At the r2SCAN+U (on a learned potential's structures, which DFT didn't relax again where its forces were small, with any size correction from that potential's own relaxations) level, CaCoSi2O6 [C2/c] (ion: Li, by: interstitial, directions: 1) shows a migration barrier for interstitial Li along the easiest path of 0.549 eV.